Simulation summary

According to DFT-PBEsol, ZrRu2Ge (P4/mmm, tetragonal) (remark: without LO-TO splitting) has a highest zone-center phonon of 248 cm⁻¹.

At the DFT-PBEsol level, Sc2HfRh2 (P-3m1, trigonal) (remark: without LO-TO splitting) shows a highest zone-center phonon of 241 cm⁻¹.

According to DFT-PBEsol, KLaSn2O6 (Imm2, orthorhombic) (remark: without LO-TO splitting) has a highest zone-center phonon of 725 cm⁻¹.

At the DFT-r2SCAN level, NbAl3 (R-3m, rhombohedral) shows a volume of 15.6 Å³ per atom.

At the rev-vdW-DF2 level, CsCl-type RuSi shows a volume of 12.7 Å³ per atom.

According to DFT-PBEsol, RbLi2Bi (R3m, rhombohedral) (remark: without LO-TO splitting) has a highest zone-center phonon of 367 cm⁻¹.

At the N12 level, In6N5As (P31m, trigonal) shows a volume of 17.0 Å³ per atom.

At the MS2 level, PtSi4C4Sn (P3m1, trigonal) (+1.5% biaxial strain parallel to (11-20)) shows a density of states within about 0.2 eV of the Fermi level of 0.153 states/eV per atom.

According to HISS, Li5Se (P-62m) (on the lattice of Ag5Se) has a density of states within about 0.2 eV of the Fermi level of 0.271 states/eV per atom.

At the DFT-HSE06 level, Ti2NiAg (P4/mmm, tetragonal) (lattice parameters set to Sc2NiAg values) shows a theoretical band gap of 0.00 eV.

According to B1WC, PbZn4S4Te (R3m, rhombohedral) has a theoretical smallest direct gap of 1.577 eV.

According to DFT-HSE06, AlB2N3 (Cm) (-3% uniaxial strain along [100]) has a theoretical band gap of 3.98 eV.

According to PET-OMat-S (machine-learned potential), ordered Sc0.25Ga0.25Al0.5N (P3m1, trigonal) (at 1.5 GPa) has a mean lattice thermal conductivity at 300 K of 65.07 W/(m K), a lattice thermal conductivity across the c axis at 300 K of 82.58 W/(m K), a lattice thermal conductivity along the c axis at 300 K of 30.06 W/(m K) and a mean lattice thermal conductivity at 300 K with a single isotope of each element of 66.48 W/(m K).

According to DFT (LDA), Al3TaO7 (C2221) has a theoretical smallest direct gap of 3.074 eV.

According to TASK, ordered AgIn0.5Al0.5Se0.5S1.5 (P1, triclinic) has an electron effective mass of 0.25 electron masses.

According to DFT-PBEsol, MgMoSe4 (P2/c, monoclinic) (remark: without LO-TO splitting) has a highest zone-center phonon of 267 cm⁻¹.